## thermal ALD of ZrAl3 on Al-terminated D023-ZrAl3(110) from Zr(N(CH3)2)3Cp, then AlH3(N(CH3)3), doses: 10 Pa for 2 s then 100 Pa for 10 s, with 5 s purges
a mean-field microkinetic model on r2SCAN+rVV10//rev-vdW-DF2 (worse than guessing on published processes) results
remark: this model missed its lab check; the model has no sink for the precursor's carbon, so any that stays limits growth; the cycles deposit an excess of the co-reactant's metal, with solid Al4C3 favoured; the co-reactant alone keeps depositing its own metal
net Al growth per cycle (200 °C): 150000 atoms/nm²
net Zr growth per cycle (200 °C): 0.00 atoms/nm²

## thermal ALD of CuAl2 on Al/Cu-terminated θ-CuAl2(101) from [CuCl]3, then Al(N(CH3)2)3, then H2, doses: 10 Pa for 2 s then 100 Pa for 10 s then 100 Pa for 10 s, with 5 s purges
a mean-field microkinetic model on optB88-vdW//rev-vdW-DF2 (worse than guessing on published processes) results
remark: this model missed its lab check; growth may be false or begin too cold, as the functionals may put it too far downhill; growth from the precursor alone may be false; saturation is unsure, as dense layers rebuild the surface; no growth of CuAl2; not yet steady
net Al growth per cycle (100 °C): 0.00 atoms/nm²
net Cu growth per cycle (100 °C): 0.011 atoms/nm²